Calculated properties

When the neutral arsenic vacancy (site 1 of 4) in Ga5BAs6 in Pmm2 (24-atom cell) is calculated with PBEsol, the largest shift of a host atom is 0.686 Å.
When neutral interstitial indium in sodium strontium indium phosphide (NaSrIn3P4) in P-43m (36-atom cell) is calculated with PBE, the largest shift of a host atom is 1.639 Å.
When a neutral B interstitial in Hf4CNS2 in P-3m1 (32-atom cell) is calculated with PBE, the largest shift of a host atom is 1.357 Å.
We ran PBEsol on a neutral copper interstitial defect in rhombohedral GeSe (32-atom cell) and found that its largest shift of a host atom is 0.275 Å.
When a neutral oxygen interstitial defect in lanthanum boride (LaB6) in Pm-3m (28-atom cell) is calculated with PBEsol, the largest shift of a host atom is 0.355 Å.
When neutral interstitial oxygen in hafnium zirconium titanium oxide (Hf2ZrTiO8) in P-42m (24-atom cell) is calculated with PBEsol, the largest shift of a host atom is 0.651 Å.
We ran PBEsol on a neutral Ni interstitial in Pt3NiSi4 in Pm (32-atom cell) and found that its largest shift of a host atom is 0.306 Å.
We ran PBEsol on neutral interstitial sulfur in rubidium copper sulfide (RbCu4S3) in P4/mmm (32-atom cell) and found that its largest shift of a host atom is 0.975 Å.